Simulation summary

[r2SCAN] K3CuCr2O8 [P-3m1, trigonal] (remark: doubtful: it includes the strain energy of another functional's geometry): E_form = -1.91 eV/atom
[PBE+D3(BJ)] In2GeSiO7 [Cm] (remark: doubtful): directionally averaged hole effective mass (harmonic mean) = 2.348 m_0
[PBE] Cd4SSeTe2 [Pm, monoclinic]: shortest Te–neighbor distance in the first coordination shell = 2.798 Å, maximum first-shell Te–neighbour separation r_max = 2.859 Å
[PBEsol] TaW2O8 [Amm2, orthorhombic], +1.6% uniaxial strain along [010]: electronic DOS in a window of about ±0.4 eV centered on the Fermi energy = 0.190 states/eV per atom, E_strain = 3.425 meV/atom, axial stress under uniaxial loading (tensile positive) = 6.138 GPa
[EAM (force field)] CoPtCu2 [Pmmm, orthorhombic] (remark: without LO-TO splitting): top zone-centre optical mode = 282 cm-1
[LDA] SnSi7 [I-42m, tetragonal]: elastic stiffness c33 = 138.5 GPa, elastic stiffness c44 = 66.59 GPa, isotropic Poisson ratio (VRH) = 0.234, Vickers hardness (empirical model) = 8.285 GPa, aggregate compressional wave velocity VP = 7.190 km s⁻¹, aggregate shear-wave velocity VS = 4.239 km s⁻¹
[LDA] Mg2CdZnO4 [P3m1, trigonal] (remark: doubtful): direction-averaged optical dielectric constant = 4.229
[PBE] PbCd2SSe2 [P-3m1, trigonal]: VRH shear modulus G = 24.51 GPa, aggregate Young's modulus Y (VRH) = 64.52 GPa, elastic stiffness c11 = 88.22 GPa, elastic stiffness c12 = 43.16 GPa, elastic stiffness c13 = 43.20 GPa